DFT results

With r²SCAN, we obtain for As2 Bi1 H3 Sr3 Zn3 (R3) an atomic volume of 19.9 Å³/atom.
With HSE06+D3(BJ), we obtain for Nb2 Se4 Te2 Zr1 (P3m1) an atomic volume of 22.2 Å³/atom.
With r²SCAN, we obtain for Cr3 Ta4 (P6/mmm) (uniaxially strained by +2.4% along [0001]) an atomic volume of 15.5 Å³/atom.
With HSE12s, we obtain for La2Pd2PBiO2 (P4mm) (at 2.5 GPa) an atomic volume of 19.0 Å³/atom.